{"compound": "Pb₂SnSeTe₂", "space_group": "Imm2", "system": "under biaxial strain of +1.6% in the (010) plane", "method": "mBJ", "calculated E_g (direct) [eV]": 0.701}
{"compound": "cobalt nickel silicide Co₂NiSi₆", "space_group": "Cmmm", "method": "LDA", "DOS near E_F (about ±0.4 eV) [states/eV per atom]": 0.259}